First-principles data

Mn2Al3Si2 (Cm) was studied in SevenNet-0 (machine-learned potential), where its volume per atom equals 13.1 Å³/atom. Within DFT (r2SCAN), Rb2KCoH6 (Fm-3m) is found to have a volume per atom of 14.6 Å³/atom.